Calculated properties

transition-state theory on ωB97M-V//r²SCAN+rVV10 gives the reaction O-H* + HfI4 → O-HfI3* + HI at a full inhibitor layer of trimethoxy(propyl)silane (bound by Si(nPr)(OMe)3 + H* → SiC5H13O2* + CH4O; 2.5 per nm²), less one molecule per cell, on a-HfO$_2$ (6.7 OH/nm²) (1.19 nm² surface unit cell, gas-phase pressure of 10 Pa) (remark: not checked against measurements; from a constrained structure, not a true saddle; one patch of a glass that a learned potential made; the constraint may raise the top; the true top may be higher; with estimated vibrations) an Arrhenius activation energy of the reaction from the adsorbed state at 250 °C of 1.40 eV, a base-10 logarithm of the unimolecular rate constant from the adsorbed state in s⁻¹ at 250 °C of -0.4 and a decadic logarithm of the reaction probability per incident molecule at 250 °C of -2.6.

r²SCAN+rVV10 gives the reaction GeH4 → GeH3* + H* (opening one of the surface's Si-O bonds) on dried amorphous SiO2, with strained, exposed Si and 1.4 free OH per nm² (1.45 nm² cell) (remark: one patch of a glass that a learned potential made; the slab has a lower form) a final-state (FS) bond length of the new Ge–O bond of 1.82 Å and a final-state (FS) bond length of the new H–Si bond of 1.46 Å.

HSE06 ΔSCF gives an N atom (bonded to 1 H at 1.01 Å and 2 Si at 1.71 to 1.74 Å; 2.9 Å into the amorphous Si3N4 from the interface) in a stack of SiO$_2$/Si$_3$N$_4$ stack (remark: atoms' shifts narrowly missed their lab check; one small model of the interface) an E$_B$ − ⟨E$_B$⟩ for N 1s (average taken inside the amorphous Si$_3$N$_4$) of 0.38 eV.

rev-vdW-DF2 predicts that Al(N(CH3)2)(CH3)2 adsorbed on Mo(110) (remark: some starts fell apart, so it may be short-lived) has a nearest surface Mo distance from adsorbate Al of 2.77 Å, a nearest surface Mo distance from adsorbate C of 2.54 Å, a nearest surface Mo distance from adsorbate N of 2.24 Å, a length of the longest Al-C bond within the adsorbed species of 2.04 Å, an aluminum–nitrogen bond length in the adsorbate of 1.97 Å and a length of the longest C-N bond within the adsorbed species of 1.47 Å.

r²SCAN on r²SCAN+rVV10 geometries predicts that a free-standing (010) slab of polar orthorhombic (Pca21) Hf$_{0.5}$Zr$_{0.5}$O$_2$ with 8 cation layers (c as the polar axis, Hf layers alternating with Zr layers, each surface carrying 2 adsorbed H$_2$O per 27 Å²) (remark: not checked against measurements) has an energy with respect to the bulk monoclinic (P21/c) phase and isolated H$_2$O at 0 K of 25.9 meV per cation and an energy of the uncleaved crystal above the bulk monoclinic phase (space group P21/c) of 54.6 meV per cation.

PBEsol ΔSCF on r²SCAN+rVV10 geometries gives an N atom (in C2H6N; bonded to 2 C, and to Al of the surface) of the adsorbed product of the step Hf(NMe2)4 → Hf(NMe2)3* + NMe2* on clean Al(111) (θ = 0.91 nm⁻²) (remark: not checked against measurements; the product may have lower forms) a N 1s core-level shift relative to N bonded to 2 C and Hf in gas-phase Hf(NMe2)4 (adsorbate-free surface's work function added) of -1.21 eV.

r2SCAN predicts that Hf$_{0.5}$Zr$_{0.5}$O$_2$ in the tetragonal P42/nmc structure with B replacing 12.5% of the cations, charge-balanced by vacancies on 3.12% of the O sites (no applied stress, one SQS realization with cell contents Hf$_{14}$Zr$_{14}$B$_4$O$_{62}$) (remark: not checked against measurements; the tetragonal cell is distorted, and is tetragonal only on average; the cell is held, and may deform if free) has an ε$_∞$ (mean) of 4.66.

RPBE//rev-vdW-DF2 gives the reaction Ru(acac)* → Ru* + acac* on Ru(10-11) (acac: acetylacetonate) (remark: close to its periodic image, so may depend on the cell's size; the barrier may be too low, as DFT didn't follow the whole path) an energy barrier for the surface reaction from the adsorbed initial state of 0.87 eV.